Computed values

DFT-HSE06 gives Ni4 Pd1 in Immm (remark: doubtful: the cell isn't fully relaxed) a theoretical band-gap energy of 0.00 eV.
DFT-HSE06 gives a film, in (110) orientation, of Cu1 Hf1 Ti1 (about 11 Å thick, with Pd for the outermost Cu) a theoretical band-gap energy of 0.00 eV.
DFT-r2SCAN predicts that Ni3 Pd2 in Pm has a theoretical band-gap energy of 0.00 eV.
MVS predicts that the (11-20) surface of CsMoTeO6 in P312 (10.7 Å film) (remark: doubtful: the cells may differ in a second way, such as a distortion that only some of them made, so their differences needn't come from the stated change) has a theoretical band-gap energy of 2.96 eV.
DFT-HSE06 predicts that C1 Ge1 Si8 in Cm has a theoretical band-gap energy of 0.00 eV.
HISS+SOC gives Cs2 I6 Th1(10$\bar{1}$0) in P$\bar{3}$m1 (21.7 Å film) a theoretical band-gap energy of 4.24 eV.
DFT-HSE06 predicts that Ag2Zn2TeO6 in C2/m has a theoretical band-gap energy of 2.13 eV.
HSE06@PBE predicts that a freestanding sheet of Bi1 Sb3 Se4 Te2 in Cm (2 layers) has a theoretical band-gap energy of 1.07 eV.